r²SCAN+D3(BJ) gives Al4P3As (I212121) (remark: doubtful: it includes the strain energy of another functional's geometry) an enthalpy of formation of -0.7 eV per atom. PBE+D3(BJ) gives a sheet of BiSb3Se4Te2 (Pm) (1 layer) an enthalpy of formation of -0.1 eV per atom. revTPSS predicts that Hf2ZrTiN4 (Pmmm) (remark: doubtful: it includes the strain energy of another functional's geometry) has an enthalpy of formation of -1.8 eV per atom. PBE+D4 predicts that In2B (Pnnm) (remark: doubtful: it includes the strain energy of another functional's geometry) has an enthalpy of formation of 0.6 eV per atom. PET-MAD-S 1.6 (machine-learned potential) predicts that a free-standing 2D crystal of HfSe$_{3}$Sn$_{2}$Te$_{3}$ has an enthalpy of formation of -0.6 eV per atom. PET-MAD-S 1.6 (machine-learned potential) gives B1 AgCl an enthalpy of formation of -0.6 eV per atom. Experimentally, AgCl (Fm-3m) has a formation enthalpy of -127 kJ/mol (cubic, 298 K). DFT-LDA gives AlGa$_{2}$InO$_{6}$ (Cm, No. 8) (remark: doubtful: it includes the strain energy of another functional's geometry) an enthalpy of formation of -2.3 eV per atom. DFT (PBEsol) gives AlB$_{2}$InO$_{6}$ (R$\bar{3}$, No. 148) an enthalpy of formation of -2.4 eV per atom. rev-vdW-DF2 predicts that NbMoSe4 (Cm) has an enthalpy of formation of -0.8 eV per atom. DFT (PBEsol) predicts that ordered Al0.25In0.5Ga0.25Te (I422, #97) has an enthalpy of formation of -0.1 eV per atom. vdW-DF-cx gives Mg2Zn4S3Te3 (Cm) (remark: doubtful: it includes the strain energy of another functional's geometry) an enthalpy of formation of -0.8 eV per atom. WC gives a free-standing 2D crystal of AsSb$_{2}$Sc$_{3}$Se$_{3}$Te$_{6}$ an enthalpy of formation of -0.7 eV per atom. PBE+D3(BJ) gives MoSSe (P$\bar{3}$m1, No. 164) an enthalpy of formation of -0.8 eV per atom. r²SCAN+rVV10 gives a sheet of ZrSnS4 (P2/m) (1 layer) (remark: doubtful: it includes the strain energy of another functional's geometry) an enthalpy of formation of -1.1 eV per atom. DFT (PBEsol) gives CrMoO$_{12}$Re$_{2}$ (I4/mmm, No. 139) an enthalpy of formation of -1.7 eV per atom. DFT (PBEsol) gives a free-standing 2D crystal of ordered TaSe$_{1.25}$S$_{0.75}$ an enthalpy of formation of -0.9 eV per atom. AM05 predicts that BaNbO3 (P63/mmc) has an enthalpy of formation of -3.0 eV per atom. rSCAN gives Hf$_{2}$MgO$_{5}$ (Cmcm, No. 63) (remark: doubtful: it includes the strain energy of another functional's geometry) an enthalpy of formation of -3.7 eV per atom. PET-MAD-S 1.6 (machine-learned potential) gives Al$_{2}$As$_{2}$GaSb (P3m1, No. 156) an enthalpy of formation of -0.4 eV per atom. SevenNet-0+D3(BJ) (machine-learned potential) predicts that Ga$_{4}$In$_{4}$SSe$_{7}$ (Pm, No. 6) has an enthalpy of formation of -0.5 eV per atom. MACE-MPA-0 (machine-learned potential) predicts that GeO$_{2}$S$_{2}$Si (C2, No. 5) has an enthalpy of formation of -1.3 eV per atom. vdW-DF gives InLa$_{2}$Ni$_{2}$ (P4/mbm, No. 127) (remark: doubtful: it includes the strain energy of another functional's geometry) an enthalpy of formation of -0.4 eV per atom. DFT (PBEsol) gives Ti3VC2N2 (R3m) an enthalpy of formation of -1.3 eV per atom. r2SCAN meta-GGA predicts that Al$_{3}$In$_{2}$P$_{3}$Sb$_{2}$ (Cm, No. 8) has an enthalpy of formation of -0.4 eV per atom.